Computed values

Within SevenNet-0 (machine-learned potential), tetragonal BaSrRuSnO₆ (space group I-4) (remark: doubtful: the cell and its end members may not have kept one structure) is found to have an enthalpy of mixing ΔH_mix from the I4/m end members Sr₂RuSnO₆ and Ba₂RuSnO₆ of 9.776 meV atom⁻¹.

Within rev-vdW-DF2, the I_Se defect (next to 6 Sb) in rhombohedral GeSb₂Se₄ (space group R3m) (6.25% I substitution) is found to have a cell parameter a of 4.047 Å, a lattice constant c of 39.40 Å, an average distance from the impurity site to the 6 nearest atoms of 3.205 Å and a ΔV/V (per-atom volumes) of 2.391 %.

The P_Si defect (site 1 of 3) in hexagonal GeSi₃ (space group P-6m2) (1-in-24 replacement) was studied in r2SCAN, where its ΔE_sub equals 0.3 eV.

the (0 1 0) monoclinic AuCu₄Al₅ surface (space group Cm) (8.2 Å slab) was studied in r2SCAN, where its average nearest-neighbor distance equals 2.480 Å, its height difference between the highest and lowest nuclei in the film equals 6.403 Å and its shortest interatomic distance equals 2.410 Å.

Within PBE+D4, the (1 1 0) chalcopyrite copper aluminum ditelluride surface (8.5 Å slab) is found to have an ionization energy of 5.0 eV.

Within optB88-vdW, the (11-20) rhombohedral Zn₅S₄Se surface (space group R3m) (3.8 Å slab) is found to have a computed lowest direct bandgap of 2.815 eV.

the (1 0 1) tetragonal cobalt distannide surface (space group I4/mcm) (10.2 Å slab) was studied in PBEsol, where its average nearest-neighbor distance equals 2.599 Å, its height difference between the highest and lowest nuclei in the film equals 8.875 Å and its shortest interatomic distance equals 2.520 Å.

the (0001) rhombohedral CoAlO₃ surface (space group R-3) (17.1 Å slab) was studied in PBEsol, where its E_vac − E_CBM equals 5.2 eV.